Computed values

crystal & symmetry & method & electron density-of-states effective mass [m_e] & electron effective mass in the lightest direction [m_e] & electron effective mass in the heaviest direction [m_e] & interband spacing to the next-higher band at the electron band edge [eV] & hole DOS mass [m_e] & effective hole mass m$_{h}$* along the direction of smallest mass [m_e] \\
\hline
trigonal InSeI & P3m1, #156 & r²SCAN & 0.18 & 0.18 & 0.21 & 4.12 & 3.61 & 1.29 \\
monoclinic Cd$_{2}$LaSbO$_{6}$ & Pc, #7 & r²SCAN & 0.30 & 0.30 & 0.32 & 2.88 & 7.88 & 2.90 \\
tetragonal Bi$_{3}$O$_{2}$SBr$_{3}$ & P4mm, #99 & r2SCAN+rVV10 & 0.44 & 0.26 & 1.73 & 0.68 & 0.94 & 0.14 \\
orthorhombic RhBiS & Pca2$_{1}$, #29 & r2SCAN+D4 & 1.288 & 0.405 & 0.653 & 0.11 & 1.402 & 0.34 \\